Computed values

Formula & Method & Site energy difference (final site minus initial site) [eV] & Migration barrier [eV] \\
\hline
O hopping along O-Si⁴⁺-O in amorphous SiO2, model A (around 133: Si-O-Si 171° and 137°) & PET-MAD (a learned potential) & 0.177 & 2.02 \\